First-principles data

- gas-phase dissociation AsH2(OtBu)⁺ → AsH(OtBu) + H⁺: ωB97M-V//ωB97X-D3(BJ) (remark: not checked against measurements; the ion is at best metastable) ΔE of dissociation at 0 K 7.61 eV
- gas-phase F-loss channel [IrF₄]⁺ → [IrF₃]⁺ + F: ωB97M-V//ωB97X-D3(BJ) (remark: not checked against measurements; includes a large, rough spin-orbit shift; a ground state's spin is unsure) ΔE of dissociation at 0 K 2.34 eV
- the gas-phase dissociation MoO2ClI⁻ → MoO2Cl + I⁻: ωB97M-V//ωB97X-D3(BJ) (remark: not checked against measurements) ΔE of dissociation at 0 K 2.66 eV
- gas-phase dissociation FeCpH(CO)2⁺ → FeH(CO)2⁺ + Cp: ωB97M-V//ωB97X-D3(BJ) (remark: not checked against measurements; a ground state's spin is unsure; a structure keeps a stray imaginary mode) ΔE of dissociation at 0 K 3.88 eV
- the gas-phase dissociation AsH2(NHtBu)⁺ → AsH2 + NHtBu⁺ (rearranged): ωB97M-V//ωB97X-D3(BJ) (remark: not checked against measurements; the ion is at best metastable) ΔE of dissociation at 0 K -0.50 eV
- gas-phase dissociation SnHEt2⁻ → SnHEt⁻ + C2H5: ωB97M-V//ωB97X-D3(BJ) (remark: not checked against measurements) ΔE of dissociation at 0 K 2.24 eV
- the gas-phase dissociation InCpMe2⁻ (rearranged) → InCpMe⁻ (rearranged) + CH3: ωB97M-V//ωB97X-D3(BJ) (remark: not checked against measurements) ΔE of dissociation at 0 K 1.27 eV
- the gas-phase dissociation Ir(C2H4)2⁺ → Ir(C2H4)⁺ + C2H4: ωB97M-V//ωB97X-D3(BJ) (remark: not checked against measurements; a ground state's spin is unsure; the ion may have a lower form) ΔE of dissociation at 0 K 2.09 eV
- gas-phase dissociation iPr⁻ → C3H6 + H⁻, parent molecule: isopropyl radical: ωB97M-V//ωB97X-D3(BJ) (remark: not checked against measurements; more diffuse functions might bind the anion more; the ion is at best metastable) ΔE of dissociation at 0 K 0.49 eV
- gas-phase dissociation GaH2(SiMe3)⁻ → GaH(SiMe3)⁻ + H: ωB97M-V//ωB97X-D3(BJ) (remark: not checked against measurements) ΔE of dissociation at 0 K 2.55 eV
- gas-phase dissociation TiF4(C2H4)⁺ (in loosely held pieces) → TiF4⁺ + C2H4: ωB97M-V//ωB97X-D3(BJ) (remark: not checked against measurements) ΔE of dissociation at 0 K 4.48 eV
- loss of F⁺ from gas-phase CF₃COF⁺ leaving neutral CF₃CO, parent molecule: trifluoroacetyl fluoride: ωB97M-V//ωB97X-D3(BJ) (remark: not checked against measurements) ΔE of dissociation at 0 K 10.34 eV